DFT results

The B–H complex (B_Si–Hᵢ) in beta-silicon nitride (space group P6₃/m) (charge -1, spin 1/2, about C1 symmetry, nucleus: N with 3 Si at 1.73 to 1.74 Å, 2.5 Å from the atom with the most spin) was studied in r2SCAN on HSE06 geometries (remark: this charge is never the stable one; in a test radical the isotropic part was over 25% off the all-electron value), where its isotropic ¹⁴N hyperfine coupling a equals 5.16 MHz and its axial ¹⁴N hyperfine coupling b (A∥ = a + 2b) equals 2.45 MHz.